{"formula": "HfO2:Si (6.25 cat%) in the monoclinic P21/c phase", "case": "epitaxial constraint: polar phase (111), biaxial strain -3%, orientation of lowest energy for this phase, 1 SQS, Hf30Si2O64", "xc": "r²SCAN+rVV10", "remark": "the monoclinic phase is strongly distorted", "average effective coordination number of Si": 4.9, "average length of bonds to Si [Å]": 1.737, "average effective coordination number of Hf": 6.3, "average length of bonds to Hf [Å]": 2.101, "average effective coordination number of O": 3.0, "average length of bonds to O [Å]": 2.061}